Crystal  Space group  System  Functional  Result
In₂BiP  I4̄2d  (110) slab  r²SCAN+rVV10  ionization potential 4.79 eV
purple plague (gold dialuminide)  Fm3̄m  -  DFT (PBEsol)  bulk modulus 116 GPa
Tl₄WTeO₁₂  P321  -  r²SCAN+rVV10  density 9.22 g/cm³; energy above competing phases 30 meV/atom; cohesive energy 4.28 eV/atom
CoBe₁₂  I4/mmm  -  DFT (r2SCAN)  energy of formation -0.01 eV per atom
SrScGaGeO₆  P2₁/c  -  DFT (r2SCAN)  energy of formation -2.77 eV per atom
Zr2Ti19Al39  Pmm2  -  DFT (r2SCAN)  energy of formation -0.46 eV per atom
Mg₃Be₆Ga₈Al₂N₁₆  P3̄m1  -  DFT (r2SCAN)  volume 9.8 Å³ per atom
Bi₄AuMo₂ReO₁₆  P1  -  DFT (r2SCAN)  shear modulus 22 GPa; Young's modulus 54 GPa